Calculated properties

Al₂Cu₂Pd₂ZrHf [#115] by DFT (PBEsol) → calculated Eg 0.00 eV
VHfAgO₅ [#15] by HISS → calculated Eg 4.33 eV
niobium(II) oxide (NbO) [#221] by DFT (r2SCAN) → frequency of the lowest Γ-point optical mode (negative values denote imaginary frequencies) 132.9 cm-1
InMn [#191], under uniaxial strain of +1% in the [112̄0] direction by DFT (PBEsol) → DOS within ~0.2 eV of EF 1.038 states/eV per atom, spin polarization near the Fermi level -52.01 %, maximum spin magnetic moment on a single atom 2.906 μ_B, strain energy per atom 0.303 meV/atom, uniaxial stress σ (positive in tension) 0.617 GPa
AlCo₂Lu₂ [#71] by DFT (r2SCAN) → calculated Eg 0.00 eV
PtRh₂Nb₃ [#123] by DFT (PBEsol) (remark: doubtful) → c-axis Drude plasma frequency 6.095 eV
Au₂CaGeS₄ [#23], at the lattice parameters of CaAg₂GeS₄ by PBEsol+D3(BJ) → DOS within ~0.2 eV of EF 0.025 states/eV per atom
TaNb₃AsBi₃ [#25], under uniaxial strain of +1.2% in the [010] direction by MACE-MPA-0 (machine-learned potential) → frequency of the lowest Γ-point optical mode (negative values denote imaginary frequencies) 29.40 cm-1
GaB₃As₄ [#164] by DFT (PBEsol) → V/N 15.9 Å3/atom
CoRhSrP₂ [#119] by hybrid DFT (HSE06) → heat of formation -0.84 eV per atom
Y3LuCo4 [Cm], at 7.5 GPa by r2SCAN-L → calculated Eg 0.00 eV
ScSeF [C2/m], +0.75% biaxial strain in the (001) plane by evGW@r2SCAN → calculated minimum direct band gap 4.081 eV
Ge3Si [Pmma] by GFN1-xTB (tight binding) → frequency of the lowest Γ-point optical mode (negative values denote imaginary frequencies) 52.82 cm-1
L21 GaMnCo₂, (111) in-plane biaxial strain of +2% by PET-OMat-S (machine-learned potential) → frequency of the lowest Γ-point optical mode (negative values denote imaginary frequencies) 203.5 cm-1
CoPtSi4 [P4/mmm], at 12 GPa by BLYP → V/N 14.3 Å3/atom
Sr2PdPtSb2 [Pc] by SOGGA → DOS within ~0.4 eV of EF 0.423 states/eV per atom
MoP [P-6m2], +1.2% shear strain between [11-20] and [0001] by PET-OMAD-S (machine-learned potential) → frequency of the lowest Γ-point optical mode (negative values denote imaginary frequencies) 388.6 cm-1
In₂ZnMg₃ [#123] by PET-OMat-S (machine-learned potential) (remark: doubtful: it relaxed to a cell whose proportions differ from the given one's by over 8%) → K0 41 GPa
SnRhSr [#129], under uniaxial strain of +3% in the [110] direction by AM05 (remark: doubtful: the result may owe much to the strain of another method's geometry) → DOS within ~0.2 eV of EF 0.891 states/eV per atom
PbSnSeTe [Amm2], +2% biaxial strain in the (010) plane, other dimensions held by r2SCAN+rVV10 → calculated Eg 0.22 eV
gallium orthoniobate (GaNbO₄) [#82] by hybrid DFT (HSE06) → heat of formation -2.45 eV per atom
Cr₂Ba₂OSe₂F₂ [#139] by SevenNet-l3i5 (machine-learned potential) (remark: not the ground state) → K0 75 GPa
GaTa₂C MAX phase [#194] by hybrid DFT (HSE06) (remark: doubtful: it includes the strain energy of another functional's geometry) → heat of formation -0.65 eV per atom
Re2GaC [R3m] by DFT (PBEsol) (remark: without LO-TO splitting) → maximum zone-center phonon frequency (no LO-TO splitting) 689 cm-1
ZnCu₂Sc₂ [#71] by DFT (PBEsol) → intrinsic resistivity at 300 K 36.5 uOhm cm
AuPt₂Mg₃ [#123], (110) in-plane biaxial strain of -1.5% by PET-OMAD-S (machine-learned potential) → frequency of the lowest Γ-point optical mode (negative values denote imaginary frequencies) 60.64 cm-1
WNbCN [#31] by HSEsol → DOS within ~0.2 eV of EF 0.064 states/eV per atom
Sn₂SiGe₅ [#8] by revM06 → calculated minimum direct band gap 1.692 eV
CdMgO₂ [#160] by r2SCAN+D3(BJ) (remark: doubtful) → hole eff. mass (directional harmonic avg.) 0.821 m₀
AlNi₂Ti [#123] by DFT (PBEsol) → V/N 12.6 Å3/atom
Ga₅As₄Sb [#44], at the lattice parameters of Al₅As₄Sb by DFT (PBEsol) (remark: without LO-TO splitting) → maximum zone-center phonon frequency (no LO-TO splitting) 257 cm-1
CdZn5S5Se [P3m1] by HSEsol → calculated minimum direct band gap 2.327 eV, hole eff. mass (directional harmonic avg.) 0.459 m₀